Calculations on rhombohedral Cs4KLiFe2F12 (space group R-3m, #166) with r²SCAN+U yield an electron occupation of the 2p subshell per fluorine atom of 5.8 and an occupied F 2p band centre relative to the VBM of -1.83 eV. With r²SCAN+rVV10, we obtain for monoclinic KTl3In2Br6 (space group C2/m, #12) a mean net atomic charge of K from Bader analysis of 0.84 e, a mean net atomic charge of Tl from Bader analysis of 0.67 e, a mean net atomic charge of In from Bader analysis of 0.72 e and a mean net atomic charge of Br from Bader analysis of -0.71 e. With r²SCAN shifted to the HSE06 gap + SOC, we obtain for monoclinic potassium heptafluoroprotactinate(V) (K2PaF7) (space group C2/c, #15) an energy at which direct absorption first reaches 1 per micrometre of 6.05 eV, a calculated absorption edge offset above Eg of 0.01 eV, an energy at which direct absorption first reaches 10 per micrometre of 6.36 eV, a direct-transition absorption coefficient α(589 nm) of 0.00 per μm and an ideal solar cell efficiency η (thickness L = 0.5 μm, direct absorption) of 0.0 %. Calculations on orthorhombic K2AgCl3F (space group Immm, #71) with r²SCAN+rVV10 yield a N_4d(EF) of Ag in states/(eV·Ag atom) of 0.93, a N_3p(EF) of Cl in states/(eV·Cl atom) of 0.36 and a N_2p(EF) of F in states/(eV·F atom) of 0.31. With r²SCAN+rVV10 shifted to the HSE06 gap, we obtain for triclinic C16H11N3 (space group P-1, #2) a refractive index at 26° from [001] at a wavelength of 589 nm of 1.64, a real part of the refractive index at 589 nm with the electric field 32° off the a axis of 1.99 and a refractive index for 589 nm light polarised at an angle of 28° to the b-axis of 2.14. With r²SCAN, we obtain for Ba2MnNbS6 (space group R-3m) a magnetic moment of 0.00 Bohr magnetons per atom. With r²SCAN+U, we obtain for quadruple perovskite PrCu3Ru4O12 a σ_abs/V for a small spherical nanoparticle in water at λ = 400–700 nm of 11 μm²/μm³ and a σ_abs/V for a small spherical nanoparticle in water at λ = 700–1350 nm of 15 μm²/μm³. Calculations on NiCuZn4 (space group C2/m) with r²SCAN yield an ε2 at 3 eV excluding the intraband (Drude) term of 15 and an ε2 at 5 eV excluding the intraband (Drude) term of 7.0. With r²SCAN, we obtain for Pb13O10Br6 (space group C2/c) a Pb–O nearest-neighbor distance of 2.19 Å and a Pb–Br nearest-neighbor distance of 2.99 Å. Calculations on β-IrSn4 with r²SCAN yield an electron occupation of the 5d subshell per iridium atom of 8.2, an occupied Ir 5d band centre relative to EF of -2.88 eV, an electron occupation of the 5s subshell per tin atom of 1.5, an occupied Sn 5s band centre relative to EF of -7.08 eV, an electron occupation of the 5p subshell per tin atom of 2.4 and an occupied Sn 5p band centre relative to EF of -3.44 eV. With r²SCAN+rVV10, we obtain for monoclinic C24H26Cl2N4O12 (space group P2/c, #13) a bulk modulus B of 21 GPa. With HSE06, we obtain for monoclinic Li4AlOsO6 (space group C2, #5) a calculated minimum direct band gap of 2.90 eV. Calculations on tetragonal V4Pt5Au (space group P4/mmm, #123) with r²SCAN yield a N_3d(EF) of V in states/(eV·V atom) of 1.04, a N_5d(EF) of Pt in states/(eV·Pt atom) of 0.24 and a N_5d(EF) of Au in states/(eV·Au atom) of 0.16. Calculations on löllingite (iron diarsenide) with r²SCAN yield a linear pressure coefficient of Eg of 5.1 meV/GPa, a calculated band gap volume deformation potential of -0.75 eV, a calculated change in the smallest direct energy gap per unit volumetric strain of -1.26 eV and a bulk modulus under hydrostatic loading of 149 GPa. With r²SCAN, we obtain for tetragonal silver orthovanadate (Ag3VO4) (space group I-42m, #121) an electron occupation of the 4d subshell per silver atom of 9.9, an occupied Ag 4d band centre relative to the VBM of -2.07 eV, an electron occupation of the 3d subshell per vanadium atom of 3.0, an occupied V 3d band centre relative to the VBM of -4.12 eV, an electron occupation of the 2p subshell per oxygen atom of 4.9 and an occupied O 2p band centre relative to the VBM of -3.65 eV. With HSE06, we obtain for orthorhombic copper(II) hydroxide iodate (Cu(IO3)(OH)) (space group Pnma, #62) a calculated energy band gap of 4.10 eV. Calculations on tetragonal La4SnBi2 (space group I-42d, #122) with r²SCAN+rVV10 yield a zz component of the Bi electric-field-gradient tensor in its principal axis system of 16.6 ×10²¹ V/m², a (Vxx − Vyy)/Vzz at the Bi site of 0.50, a magnitude of CQ(Bi) of 170 MHz and a frequency of the uppermost Bi NQR line of 27.7 MHz. With r²SCAN, we obtain for Sc4CO2N (space group I4/mmm) a DOS at EF of 0.18 per eV per atom. Calculations on tetragonal Mg2Ir5ZnSi2 (space group P4/mbm, #127) with r²SCAN yield a modulus of elasticity in shear of 72.8 GPa, a Young's modulus of 195 GPa, a negative ratio of transverse to axial strain of 0.34, a density ρ of 12.8 g cm⁻³, a bulk modulus under hydrostatic loading of 203 GPa and an A^U of 1.8. Calculations on rhombohedral tetraaluminium tricarbide (space group R-3m, #166) with r²SCAN shifted to the HSE06 gap yield a refractive index in the long-wavelength limit of 2.61, a high-frequency dielectric constant ε∞ of 6.81, a RI at 589 nm of 2.73, a birefringence in the long-wavelength limit of 0.187, a birefringence (λ = 589 nm) of 0.227 and an energy at which direct absorption first reaches 1 per micrometre of 3.69 eV. Experiment gives it a refractive index of 2.7 (at 589 nm, single value). Calculations on cubic TiCoNiIn (space group F-43m, #216) with r²SCAN yield a R(450 nm) of 51 %, a R(550 nm) of 39 %, a R(633 nm) of 54 % and a R(650 nm) of 55 %. Calculations on Sm10S19 (space group P42/n) with r²SCAN yield an electron DOS effective mass of 0.41 m_e, an effective density of states for electrons at room temperature of 6.6e+18 cm⁻³, an energy distance from the lowest conduction band to the next of 0.26 eV, a valence-band hole effective mass of 1.9 m_e, a mdh* of 4.3 m_e and a Nv at room temperature of 2.2e+20 cm⁻³. Calculations on cubic La6Ni6P17 (space group I-43m, #217) with r²SCAN yield a bulk modulus B of 106 GPa. With r²SCAN+U, we obtain for MgMn3O(PO4)3 (space group P21/m) an average QTAIM atomic volume of Mg of 5.1 Å3, an average QTAIM atomic volume of Mn of 8.5 Å3, an average QTAIM atomic volume of P of 2.7 Å3 and an average QTAIM atomic volume of O of 14.1 Å3.